Within TASK on r2SCAN geometries, BP (F-43m) with Si on 6.25% of the P sites (2.7×10²¹ cm⁻³) (periodic array of neutral dopants, at the undoped r2SCAN lattice, no spin-orbit coupling) (remark: not checked against measurements) is found to have an EV(doped) − EV(undoped) with the host cores aligned of 0.274 eV, a valence-band-edge spectral weight after doping of 95 %, a VBM weight on Si of 5.1 %, a dopant-induced CB edge shift (host-core reference) of 0.137 eV, an unfolded spectral weight of the conduction band minimum of 99 % and a fraction of the conduction band edge state on silicon of 2.1 %.

Within harmonic transition-state theory on r2SCAN+rVV10//rev-vdW-DF2, CCOH(ads) → CCO(ads) + H(ads) on RuAl(110) with mixed Al/Ru termination (remark: the same calculation in rev-vdW-DF2 missed its lab check on barriers; the slab's lower magnetic state isn't used) is found to have a log10 kf(200 °C) in s⁻¹ of 4.5, a log10 kf(300 °C) in s⁻¹ of 5.9, a log10 kf(400 °C) in s⁻¹ of 6.9 and a log10(k_rev/s⁻¹) at 300 °C, per site at unit coverages of -2.4.

Within r2SCAN+rVV10//rev-vdW-DF2, RhCl(PF3)2 on CO-precovered Rh(111) (7.6 CO/nm²) (periodic surface cell of 1.57 square nanometres) (remark: the same calculation in rev-vdW-DF2 missed its lab check on clean surfaces; the slab's lower magnetic state isn't used) is found to have an adsorption energy, with more negative values meaning stronger binding of -3.13 eV.

Within r2SCAN, the (Si_In + H_i) complex in InP (charge 0, C3v symmetry, atom: the defect's H, with 1 Si as neighbours) is found to have an on-site force constant along the stiffest axis (all other atoms fixed) of 13.2 eV/Å², a self-force constant along the middle principal axis with the rest of the lattice frozen of 2.94 eV/Å², a lowest eigenvalue of the single-atom Hessian (all other atoms frozen) of 2.94 eV/Å² and a ΔZPE (H − D, harmonic approximation) of 66 meV.

Within B2GP-PLYP-D3(BJ)//ωB97X-D3(BJ), gaseous NiPr2 (name: diisopropylaminyl radical) (remark: not checked against measurements) is found to have an AIE (cation rearranges) of 4.59 eV.

An O atom (bonded to 2 In and 1 Ga; 2.56 Å from the defect) at an O vacancy with one H 3.4 Å away (charge -1; as H on metal; the missing O was bonded to 3 In and 1 Ga; the metals nearest to the vacant site are In at 1.5 Å, In at 2.0 Å, Ga at 2.2 Å, In at 3.3 Å and Ga at 3.6 Å) in indium gallium oxide (amorphous, 1 In per 1 Ga) was studied in HSE06 on r2SCAN geometries (remark: such values missed their lab check; a learned potential made the glass; metals trap two of the electrons, and in HSE06 such forms are almost never as stable as charge +1), where its NQCC C_Q for ¹⁷O equals -2.91 MHz.

Within RPBE//r2SCAN+rVV10, 4H-SiC(0001), with one H on each top Si atom, after adsorbing 6.1 HF per nm² (0.98 nm² cell) (remark: a rebuilt layer, which a real surface needn't reach; on the hexagonally stacked one of this polytype's two terraces; r2SCAN+rVV10 missed its lab check on level shifts) is found to have a shift of the vacuum level from the unmodified surface, relative to the potential deep in the slab of 0.58 eV.

N on S's site next to Ti on Mo's site in 2H-MoS2 (P63/mmc) (2H polytype, at the measured lattice, charge -1, Cs symmetry, local vibrational mode: the 2nd highest of 5, mainly a stretch of Ti-N) was studied in HSE06, where its harmonic wavenumber ν̃ equals 582 cm-1.

Within PBEsol, a freestanding 1.84-nm-thick (110)-oriented thin film of Ni (Fm-3m) (15-layer slab) (remark: not checked against measurements) is found to have an energy per atom relative to the bulk crystal at 0 K of 0.190 eV per atom and an excess energy per unit nominal surface area at 0 K of 2.70 J/m2.

an added Hf atom in a-TiSi (atom relaxed after insertion at the largest voids, unweighted mean over sites) was studied in r2SCAN (remark: not checked against measurements; a learned potential made the glass), where its formation energy in the Hf-rich limit (bulk Hf reference) equals -0.24 eV.

the aqueous cleavage of the Ga-P bond of Ga(OH)2(H2O)-PH2 (a cluster model of GaP) by H3PO4 (3 further explicit waters, etchant at 1 mol/L, a path on which the metal first binds the new group) was studied in B3LYP-D4/C-PCM (remark: this method missed its lab check; the metal has fewer neighbors than in many solids, so may react far more easily than its film; the metal may hold too few waters; ωB97M-V's barriers on metals are below measured ones), where its Gibbs free energy at 25 °C of the upper point relative to the lower point (points taken from the ωB97M-V barrier) equals 67.5 kJ/mol.

An O atom (bonded to 1 In, 1 Ga and 2 Zn; 2.73 Å from the defect) at an O vacancy (charge +2; the missing O was bonded to 1 In, 1 Ga and 2 Zn; nearest metals Zn at 2.1 Å, Zn at 2.3 Å, Ga at 2.3 Å, In at 2.6 Å and Ga at 2.9 Å) in amorphous In-Ga-Zn oxide (In:Ga:Zn = 1:1:4) was studied in r2SCAN (remark: such values missed their lab check; a learned potential made the glass), where its NQCC C_Q for ¹⁷O equals -3.05 MHz and its quadrupolar asymmetry equals 0.43.

Within HSE06 ΔSCF on r2SCAN+rVV10 geometries, an F atom (bonded to Si of the surface; F-surface Si 1.59 Å) of reacted ClF3 (split into Cl (on Si) and 3 × F (on Si)) on Si0.5Ge0.5(100) slab with one Si-bound OH and one Ge-bound H per dimer, alternating between the two sides of the row (adsorbed at a surface density of 0.82 × 10¹⁴ per cm²) (remark: one random arrangement of the alloy; other products may be lower) is found to have a F 1s binding energy (referenced to the vacuum level of the adsorbate-free surface, calibrated to one measured line) of 690.77 eV.

Within PBEsol on rescaled r2SCAN geometries, carbon trapped by the niobium vacancy in NNb2 (P-31m) (C coordination: 5 Nb + 2 N, incl. E_f(V_Nb) vs. elemental Nb, C source: CH4, H2 released) (remark: not checked against measurements; a site further from the vacancy may bind it more) is found to have a solution energy without ZPE correction of 4.06 eV and a ZPE-corrected solution energy (ZPE from r2SCAN) of 3.52 eV.

Hf on Al's site next to Zr on Al's site in wurtzite AlN (P63mc) (charge -1, spin 1/2, about Cs symmetry, nucleus: Zr with 5 N at 2.11 to 2.67 Å, part of the defect and with the most spin) was studied in PBEsol on HSE06 geometries (remark: hardly checked against measurements for such a metal; much of the isotropic part may be the PAW potential's error; the isotropic part is numerically unsure by about 3 MHz; the orbital term is left out, and may be large; the isotropic part lacks core polarization), where its isotropic ⁹¹Zr HFCC equals 8.69 MHz.

Within LAK with a full core hole on r2SCAN geometries, an O atom (neighbours Ga at 1.94 Å (which has 4 O), In at 2.22 Å (5 O), In at 2.22 Å (5 O), In at 2.30 Å (6 O); 1.67 Å from the defect) at an O vacancy (charge +2; the missing O was bonded to 2 In, 1 Ga and 1 Zn; nearest metals In at 2.0 Å, Ga at 2.1 Å, In at 2.6 Å, Zn at 2.8 Å and Zn at 3.2 Å) in amorphous In-Ga-Zn oxide (In:Ga:Zn = 3:1:2) (1 eV broadening, energy scale calibrated to ZnO's measured peak) (remark: not checked against measurements; a learned potential made the glass; includes a lasting rearrangement of the glass) is found to have a cross section at the 1st of 2 maxima in the O K-edge NEXAFS spectrum of 1.19 Mb and a peak absorption cross section at the oxygen K edge (2nd peak out of 2) of 0.69 Mb.

the aqueous cleavage of the Si-O bond of Si(C(CH3)3)(CH3)2-OSiH3 (a cluster model of a silylated oxide or low-k film) by OH⁻ (associative attack at 1 molar etchant, with 3 more water molecules included explicitly) was studied in ωB97M-V/C-PCM//B3LYP-D4 (remark: this method missed its lab check), where its ΔG(separated reactants → reactant complex) at 25 °C equals 40.8 kJ/mol, its Gibbs free energy change at 25 °C from the separated reactants to transition state 1 (Si-O bond-forming step) equals 85.8 kJ/mol, its ΔG(INT) vs. separated reactants (adduct, 25 °C) equals 76.6 kJ/mol, its Gibbs free energy of TS2 (Si–O bond cleavage) relative to the separated reactants at 25 °C equals 87.6 kJ/mol and its ΔG of the product complex vs. separated reactants (25 °C) equals 4.9 kJ/mol.

Within PBEsol on r2SCAN+rVV10 geometries, an unsupported (100) nanosheet comprising 6 cationic layers of orthorhombic Pca21-Hf0.5Zr0.5O2 (polar c axis, alternate Hf and Zr layers, 1 × 2 in-plane cell, bare surfaces, 2 Sm-for-Hf substitution and 1 O vacancy per 51 Å² cell, dopants in the next-to-outermost cation plane at the face that had the lower vacuum level before doping) (remark: the same calculation in r2SCAN+rVV10 missed its lab check; the doped film is only metastable with the dopants in the middle; includes a rearrangement of a face with the dopants in the middle) is found to have a segregation energy relative to the film midplane, with E_seg < 0 meaning segregation is favourable of -0.093 eV per Sm.

Within DD-PBE0 on HSE06 geometries, the (Al_Si + Al_Si) complex in sinoite (N2OSi2) (charge 0, spin 1, about C1 symmetry, nucleus: O with 2 Si at 1.61 to 1.64 Å, 4.54 Å from the atom with the most spin) is found to have a ¹⁷O Fermi contact term of -5.57 MHz, a ¹⁷O anisotropic hfi parameter (A∥ − a)/2 of -2.15 MHz, a quadrupolar coupling constant χ of oxygen-17 of -5.25 MHz and a site spin magnetisation (Voronoi-cell integration) of 0.021 electrons.

Within G0W0@ωB97X-D3(BJ)//ωB97X-D3(BJ), gaseous GaBr2 (name: gallium dibromide) (remark: not checked against measurements) is found to have an ionization energy of occupied level 7, counted from the highest, degenerate levels grouped of 12.5 eV, an ionization energy of occupied level 8, counted from the highest, degenerate levels grouped of 14.5 eV, an ionization energy of occupied level 9, counted from the highest, degenerate levels grouped of 15.1 eV, an ionization energy of occupied level 10, counted from the highest, degenerate levels grouped of 23.9 eV, an ionization energy of occupied level 11, counted from the highest, degenerate levels grouped of 24.2 eV and an ionization energy of occupied level 12, counted from the highest, degenerate levels grouped of 27.6 eV.

Within HSE06 ΔSCF on r2SCAN geometries, the nearest metal to an H on metal at an O vacancy holding one H (charge -1; with two electrons trapped on metals) in amorphous multicomponent oxide with In, Ga and Zn cations in a mole ratio of 4:1:1 (remark: not checked against measurements; a learned potential made the glass; most sites may ionize in a larger cell; some sites include a lasting rearrangement of the glass; most sites are probably less stable than at charge +1) is found to have a dispersion (1 s.d.) of zinc 2p core-level shifts among the 6 such sites occupied by zinc of 0.35 eV.

The Sc_Y defect in cubic O3Y2 (on Y bonded to 6 O at 2.28 Å on average, magnetization 0 μB per cell at charge 0 and 1 μB per cell at charge -1) was studied in HISS (remark: such values missed their lab check), where its vertical excitation energy from the defect level to the CBM, initial charge state -1 equals 1.72 eV.

Within B3LYP-D4/C-PCM, the third transition state in the aqueous cleavage of the Si-O bond of SiF3-OGa(OH)2(H2O) (a cluster model of a silicate of Ga) by F⁻ (3 further explicit waters, etchant at 1 mol/L, associative path; at this point: Si-O forms) is found to have a Si–O_LG distance (LG: leaving group) of 1.713 Å, an imag. freq. (abs. value) of 80 cm-1, a length of the partially formed Si-O bond of 2.961 Å and an entering group–reaction centre–leaving group angle of 72 deg.

Within DD-PBE0, H interstitial in amorphous Sn-Zn-O (Sn:Zn = 2:1) (electron chemical potential at the CBM, ½H2 as the reservoir) (remark: a learned potential made the glass; not checked against measurements) is found to have a site-to-site standard deviation of the formation energy in charge state +1 of 0.17 eV and a site-to-site standard deviation of the defect formation energy (q = -1, hydride only for q = -1) of 0.31 eV.